DFT results

TaW2CN2 [Amm2], (010) surface, 13.2 Å film by MACE-MPA-0 (machine-learned potential) => surface energy 2.24 J/m²
ScNbC2(11-20) surface [#166], 7.9 Å film by GGA-PBEsol => surface energy 3.26 J/m²
Ga3PAs2 [P63mc], (10-10) surface, 10.2 Å film by RPBE (remark: doubtful: it includes the strain energy of another functional's geometry) => surface energy 0.43 J/m²
RhPb2(101) surface [#140], 4.4 Å film by r²SCAN => surface energy 0.64 J/m²
HfZr2S6(0001) surface [#164], 8.7 Å film by SCAN (remark: doubtful: it includes the strain energy of another functional's geometry) => surface energy 0.70 J/m²
L10 NiFe(101) surface, 10.3 Å film by revPBE (remark: doubtful: it includes the strain energy of another functional's geometry) => surface energy 1.99 J/m²
ZrTiNbN3(11-20) surface [#156], 7.7 Å film by r²SCAN (remark: doubtful: it includes the strain energy of another functional's geometry) => surface energy 2.61 J/m²
MoGeSi(110) surface [#107], 11.6 Å film by GGA-PBE => surface energy 1.91 J/m²
Ni2GeSi(110) surface [#25], 4.5 Å film by GGA-PBEsol => surface energy 1.06 J/m²
PdPtGe2(100) surface [#31], 5.5 Å film by GGA-PBE (remark: doubtful: it includes the strain energy of another functional's geometry) => surface energy 1.11 J/m²
HfZr2N3 [Pmmn], (010) surface, 9.2 Å film by r²SCAN (remark: doubtful: it includes the strain energy of another functional's geometry) => surface energy 1.65 J/m²
TiGeSi(010) surface [#15], 8.3 Å film by LDA => surface energy 1.77 J/m²
hexagonal close-packed aluminium(10-10) surface, 7.4 Å film by GGA-PBE => surface energy 0.80 J/m² [measured: Al (Fm-3m): mean surface energy = 1.14 J/m² (at 23-32% of melting temperature, possibly oxidized surface, void annealing)]
Mg5ZnO6(100) surface [#12], 12.7 Å film by MACE-MPA-0 (machine-learned potential) => surface energy 0.71 J/m²
HfZrO4 [P21/m], (010) surface, 7.2 Å film by GGA-PBE => surface energy 0.92 J/m²
RhCu(11-20) surface [#187], 5.3 Å film by GGA-PBE => surface energy 1.96 J/m²
AgAuCd2Sb2(11-20) surface [#160], 4.7 Å film by MACE-MPA-0 (machine-learned potential) => surface energy 0.34 J/m²
Pt2GeSi(010) surface [#11], 3.7 Å film by GGA-PBE => surface energy 0.87 J/m²
In5NP2As2(11-20) surface [#160], 8.3 Å film by GGA-PBE => surface energy 0.36 J/m²
WMoSi4(110) surface [#67], 5.9 Å film by PET-OMat-S (machine-learned potential) => surface energy 2.40 J/m²
rock salt lithium iodide(110) surface, 4.3 Å film by r²SCAN => surface energy 0.15 J/m²
indium orthoniobate (InNbO4) [#13], (001) slab, 10.3 Å film by GGA-PBEsol => surface energy 1.27 J/m²
PtNi5(100) surface [#65], 3.6 Å film by GGA-PBE => surface energy 2.09 J/m²
epsilon-tantalum(III) nitride(10-10) surface [#189], 16.3 Å film by MACE-MPA-0 (machine-learned potential) => surface energy 1.73 J/m²
CsCl-type CaCd(110) surface, 16.0 Å film by RPBE (remark: doubtful: it includes the strain energy of another functional's geometry) => surface energy 0.68 J/m²
TaMo(100) surface [#65], 11.2 Å film by optB88-vdW (remark: doubtful: it includes the strain energy of another functional's geometry) => surface energy 3.39 J/m²
TiGe2O6(001) surface [#5], 11.6 Å film by LDA => surface energy 0.89 J/m²
indium monobismuthide (InBi) [#129], (100) slab, 12.2 Å film by GGA-PBEsol => surface energy 0.52 J/m²
CsCl-type LiAg [Pm-3m], (110) surface, 6.7 Å film by GGA-PBE => surface energy 0.62 J/m²
Mg2Zn(001) surface [#12], 21.3 Å film by MACE-MPA-0 (machine-learned potential) => surface energy 0.68 J/m²
SrMn2P2(11-20) surface [#164], 5.7 Å film by GGA-PBEsol => surface energy 1.16 J/m²
TiGaSb(100) surface [#43], 6.6 Å film by GGA-PBEsol => surface energy 1.42 J/m²